Compound & Space group & Functional & Result \\
\hline
C5H6OS2 & Pna21 & r2SCAN+rVV10 & effective hole mass parallel to b 10 m_0; hole eff. mass (c direction) 14 m_0; mh* (∥ a) 36 m_0 \\
ordered Mg0.5Cd0.5Te0.5Se0.5 & R3m, rhombohedral & r2SCAN+rVV10 shifted to the HSE06 gap & theoretical energy difference ΔE (absorption onset minus band gap) 0.10 eV; optical absorption edge at 10 μm⁻¹ (direct transitions only) 3.45 eV; α_dir(589 nm) 1.6 per μm; theoretical maximum power conversion efficiency of a 0.5 μm thick solar cell from direct absorption 21.5 % \\
AlCuSeTe & I2_12_12_1, orthorhombic & r2SCAN & C11 84.0 GPa; C12 48.5 GPa; C13 50.4 GPa; C22 88.4 GPa; C23 50.8 GPa; C33 86.9 GPa \\
LaO6Sr2W & P-1, triclinic & r2SCAN+U & 2p orbital population per O atom (occupied states) 5.0; centre of gravity of the occupied O 2p states with respect to the top of the valence band -4.17 eV \\